{"compound": "GeSiO4", "space_group": "Cmmm", "method": "GW (G0W0@PBE)", "calculated band gap [eV]": 5.17}
{"compound": "IrNiGeSi", "space_group": "Pmn2_1", "method": "SevenNet-l3i5 (machine-learned potential)", "shear modulus (Hill average) [GPa]": 39.83, "Young's modulus (Hill average) [GPa]": 110.2}
{"compound": "Ba2LaNbO6", "space_group": "C2/m", "method": "PBEsol", "calculated band gap [eV]": 3.12}
{"compound": "SnPb3Se2Te2", "space_group": "Pm", "method": "rev-vdW-DF2", "formation energy [eV per atom]": -0.43}
{"compound": "TaNbMoSi6", "space_group": "P222_1", "system": "P2221-ordered, unlike-pair fraction 0%", "method": "PBEsol", "formation energy [eV per atom]": -0.60}
{"compound": "CdZnGe4O10", "space_group": "Amm2", "method": "r2SCAN", "formation energy [eV per atom]": -1.65}
{"compound": "NiIn2", "space_group": "P-3m1", "method": "PBEsol", "volume [Å³ per atom]": 18.8}
{"compound": "AuAg2Sn", "space_group": "Pmm2", "system": "biaxially strained by -0.8% in the (010) plane", "method": "PBEsol", "longest distance from Au to its first shell of neighbours [Å]": 3.043, "strain normal to the (010) plane [%]": 0.835}
{"compound": "B2 ZrRu", "space_group": "Pm-3m", "system": "+2.4% biaxial strain in the (001) plane, other dimensions held", "method": "r2SCAN", "lowest optical phonon at the zone centre (negative if imaginary) [cm⁻¹]": 166.0}
{"compound": "MgCd2Zn2S5", "space_group": "R3m", "system": "at 4 gigapascals", "method": "PBE", "lowest optical phonon at the zone centre (negative if imaginary) [cm⁻¹]": 31.20, "mean electronic relative permittivity": 5.555, "long-wavelength refractive index (mean over directions)": 2.357}
{"compound": "Ag4In", "space_group": "P-6m2", "method": "PBE+D3(BJ)", "remark": "doubtful: it includes the strain energy of another functional's geometry", "formation energy [eV per atom]": 0.04}
{"compound": "InAlO3", "space_group": "Pm-3m", "method": "PBEsol", "Poisson's ratio (Hill average)": 0.302, "longitudinal speed of sound in a polycrystal [km/s]": 7.058, "transverse speed of sound in a polycrystal [km/s]": 3.759, "elastic Debye temperature [K]": 581.5}